compound	system	method	remark	result
AlP (F-43m) with Se on 3.12% of the P sites (7.6×10²⁰ cm⁻³)	periodic array of neutral dopants, at the undoped r2SCAN lattice, no spin-orbit coupling	r²SCAN	not checked against measurements	free-electron-to-donor ratio n/N_D 1
Se-substituted InN (P63mc, N-site dopant fraction 1.39%, dopant density 4.5×10²⁰ cm⁻³)	non-SOC calculation, ordered array of neutral impurities, host at its undoped r2SCAN lattice constants	TASK on r²SCAN geometries	not checked against measurements	free-electron-to-donor ratio n/N_D 1
heavily Nb-doped In2O3 (Ia-3) with 1.56% substitution on the In sublattice (4.8×10²⁰ cm⁻³)	ordered neutral dopants, site CN = 6 (O neighbors), undoped-host lattice (r2SCAN), site sym. 2, w/o SOC	r²SCAN	not checked against measurements	free-electron-to-donor ratio n/N_D 2
β-Ga2O3 (space group C2/m) doped with 6.3×10²⁰ cm⁻³ Ti substituting for 1.67% of the Ga	periodic supercell, dopant charge state q = 0, site next to 6 O, undoped r2SCAN cell parameters, SOC not included	LAK on r²SCAN geometries	not checked against measurements; one dopant per cell can't show mixed charge states; dopant states pin the Fermi level, so the carrier count is an estimate	free-electron-to-donor ratio n/N_D 0.07
Zn2SnO4 (P4122) with F on 3.12% of the O sites (1.5×10²¹ cm⁻³)	periodic array of neutral dopants, site beside 3 Zn and 1 Sn, at the undoped r2SCAN lattice, site symmetry 1, no spin-orbit coupling	TASK on r²SCAN geometries	not checked against measurements; another form is close in energy, and other methods may prefer it	free-electron-to-donor ratio n/N_D 1
I-substituted ZnO (P63mc, O-site dopant fraction 1.39%, dopant density 5.9×10²⁰ cm⁻³)	non-SOC calculation, ordered array of neutral impurities, host at its undoped r2SCAN lattice constants	TASK on r²SCAN geometries	not checked against measurements	free-electron-to-donor ratio n/N_D 1
Sb-doped Zn2SnO4 (P4122), 12.5% Sb_Zn, 3.1×10²¹ cm⁻³	ordered neutral dopants, site CN = 4 (O neighbors), undoped-host lattice (r2SCAN), site sym. 2, w/o SOC	TASK on r²SCAN geometries	not checked against measurements; one dopant per cell can't show mixed charge states	free-electron-to-donor ratio n/N_D 1
substitutionally Cl-doped MgZnO2 (Pmc21, 6.25% of O sites, 2.6×10²¹ cm⁻³)	ordered alloy, periodic array of neutral dopants, site beside 2 Mg and 2 Zn, at the undoped r2SCAN lattice, site symmetry m, no spin-orbit coupling	HSE06 on r²SCAN geometries	not checked against measurements; another form is close in energy, and other methods may prefer it	free-electron-to-donor ratio n/N_D 1
AlP (F-43m) with Si on 6.25% of the Al sites (1.5×10²¹ cm⁻³)	periodic array of neutral dopants, at the undoped r2SCAN lattice, no spin-orbit coupling	r²SCAN	not checked against measurements	free-electron-to-donor ratio n/N_D 1
As-substituted ZnO (P63mc, Zn-site dopant fraction 6.25%, dopant concentration 2.6×10²¹ cm⁻³)	periodic neutral dopants, r2SCAN lattice of the undoped material, dopant site symmetry m, SOC not included	HSE06 on r²SCAN geometries	not checked against measurements; one dopant per cell can't show mixed charge states	free-electron-to-donor ratio n/N_D 1
heavily cerium-doped In2O3 (Ia-3) with 6.25% indium-site substitution (1.9×10²¹ cm⁻³)	ordered neutral dopants, site CN = 6 (O neighbors), undoped-host lattice (r2SCAN), site sym. 2, w/o SOC	LAK on r²SCAN geometries	not checked against measurements; another form is close in energy, and other methods may prefer it; one dopant per cell can't show mixed charge states; dopant states pin the Fermi level, so the carrier count is an estimate	free-electron-to-donor ratio n/N_D 0.32
cubic SrTiO3 (Pm-3m) containing 2.1×10²¹ cm⁻³ substitutional W on Ti sites (12.5% site fraction)	non-SOC calculation, ordered array of neutral impurities, host at its undoped r2SCAN lattice constants	HSE06 on r²SCAN geometries	not checked against measurements	free-electron-to-donor ratio n/N_D 2; calculated bandgap of the undoped material 3.307 eV